Simulation summary

Crystal, Case, Functional, Remark, Oxygen-17 quadrupolar coupling C_Q [MHz], Electric-field-gradient (EFG) asymmetry η
amorphous InGaZnO4 (cooled at 3 K/ps), "O atom (of a hydroxyl; neighbours Zn at 2.13 Å (which has 4 O), In at 2.20 Å (6 O), In at 2.20 Å (5 O); H at 0.980 Å; 0.98 Å from the defect) at an O vacancy holding two H (charge +2; as one H on metal and a hydroxyl; the missing O was bonded to 2 In and 1 Ga; nearest metals Ga at 1.9 Å, In at 2.0 Å, In at 2.3 Å, Ga at 3.3 Å and Zn at 3.6 Å)", HSE06 on r²SCAN geometries, such values missed their lab check; a learned potential made the glass, -5.61, 0.53